DFT results

HgIn2TeS3 in #1 was studied in r²SCAN+rVV10, where its E_f equals -0.53 eV/atom. K4CdPu3O12 in #229 was studied in r2SCAN meta-GGA, where its E_f equals -2.43 eV/atom. Within r2SCAN meta-GGA, Fe5Zn2B2 in #64 is found to have an E_f of -0.05 eV/atom. Fe2Co4Zn2C in #139 was studied in r2SCAN meta-GGA, where its E_f equals 0.02 eV/atom. Cu2Zn6Al in #12 was studied in r2SCAN meta-GGA, where its E_f equals -0.03 eV/atom. C15H10BrClO2S in #2 was studied in r²SCAN+rVV10, where its E_f equals -0.07 eV/atom. La2TiPt4Si3 in #115 was studied in r2SCAN meta-GGA, where its E_f equals -1.16 eV/atom. Within r²SCAN+rVV10, Ba8IrPt3 in #166 is found to have an E_f of -0.54 eV/atom. Within r2SCAN meta-GGA, YbNi4B in #191 is found to have an E_f of -0.39 eV/atom. Ba4HfAs4 in #137 was studied in r²SCAN+rVV10, where its E_f equals -1.35 eV/atom. Within r²SCAN+U, Zn2MnO3 in Cc is found to have an E_f of -1.78 eV/atom. Rh2Pd2Pt in #63 was studied in r2SCAN meta-GGA, where its E_f equals 0.00 eV/atom.